Compound & System & Functional & Remark & Lower limit of log10 r$_{uptake}$(Ru(0001)) − log10 r$_{uptake}$(SiO$_2$) at 150 °C & Lower limit of log10 r$_{uptake}$(Ru(0001)) − log10 r$_{uptake}$(SiO$_2$) at 250 °C & Lower limit of log10 r$_{uptake}$(Ru(0001)) − log10 r$_{uptake}$(SiO$_2$) at 350 °C & Upper end of the range of log10(rate on Ru(0001) / rate on SiO$_2$) for uptake at 150 °C & Upper end of the range of log10(rate on Ru(0001) / rate on SiO$_2$) for uptake at 250 °C & Upper end of the range of log10(rate on Ru(0001) / rate on SiO$_2$) for uptake at 350 °C \\
\hline
bare Ru(0001) vs. a-SiO$_2$ (4.1 OH/nm²) & initial uptake of (1-ethyl-1,4-cyclohexadiene)(ethylbenzene)ruthenium after the inhibitor trimethoxy(propyl)silane (100 Pa; a full layer wherever it stays), precursor gas at 10 Pa & transition-state theory on r2SCAN+rVV10 (no better than guessing on published processes) & this method missed its lab check on sticking probabilities; first steps on ideal surfaces, not a film's selectivity; one patch of a glass that a learned potential made; the limits are for a further step that takes 1 s or no time; the reference surface relaxed to a lower form; the slab has a lower form; this approach missed its lab check on selectivity; uptake on Ru(0001) is rough; uptake on SiO2 is rough & -26.4 & -22.0 & -19.5 & -22.1 & -14.8 & -10.8 \\